Computed values

1. zinc-blende indium phosphide (F-43m, #216), complex of magnesium incorporated on the indium sublattice and a phosphorus antisite on the indium site, charge 0, C1 symmetry, local vibrational mode: the 5th highest of 12 found about its light atoms, mostly of atoms other than the defect's P and Mg, in a phonon gap: r2SCAN (remark: further local modes may be missing) squared amplitude of the mode's normalized mass-weighted eigenvector on one P atom 2.25 Å from the defect's P 0.30, squared amplitude of the mode's normalized mass-weighted eigenvector on one P atom 2.31 Å from the defect's P 0.25, squared amplitude of the mode's normalized mass-weighted eigenvector on one P atom 2.30 Å from the defect's P 0.13, kinetic energy distribution (KED) fraction for the Mg atom in the defect 0.04, kinetic energy distribution (KED) fraction for one phosphorus atom 2.55 Å from the defect's magnesium 0.03, greater of the fractional contributions to the mode kinetic energy from the 2 P neighbours 2.51 Å away from the Mg of the defect 0.03
2. wurtzite gallium nitride (P6_3mc, #186), complex of iron incorporated on the gallium sublattice and the beryllium interstitial, charge +1, Cs symmetry, local vibrational mode: the 4th highest of 7, in a phonon gap: r2SCAN fraction of the mode's kinetic energy on an N atom 1.64 Å from the defect's Be (larger fraction of 2 such atoms) 0.29, fractional contribution to the mode's kinetic energy from the smaller contributor of 2 nitrogen atoms 1.64 Å from the defect's beryllium 0.26, fraction of the mode's kinetic energy on one N atom 1.79 Å from the defect Be atom 0.18, kinetic energy distribution (KED) fraction for the Be atom in the defect 0.12, kinetic energy distribution (KED) fraction for one gallium atom 2.27 Å from the defect's beryllium 0.03, kinetic energy distribution (KED) fraction for one gallium atom 2.28 Å from the defect's beryllium 0.02